Compound & Symmetry & Method & Shear modulus [GPa] & Young's modulus [GPa] & Poisson ratio & Density [g/cm³] & Hydrostatic bulk modulus [GPa] & Universal anisotropy index \\
\hline
Cu1 F8 Ni2 Sr1 & Cmmm, No. 65 & r2SCAN+U & 27.4 & 74.0 & 0.35 & 4.43 & 80.5 & 5.3 \\
In1 O1 Ti3 & Cmcm, No. 63 & r2SCAN meta-GGA & 65.1 & 169 & 0.30 & 6.13 & 141 & 0.41 \\
Ir3 La2 Ru1 Si4 & P$\bar{4}$m2, No. 115 & r2SCAN meta-GGA & 61.1 & 164 & 0.34 & 10.1 & 170 & 0.09 \\
Au2 Ge1 Ni1 O4 & P2/m, No. 10 & r2SCAN+U & 60.0 & 162 & 0.35 & 10.3 & 168 & 2.5 \\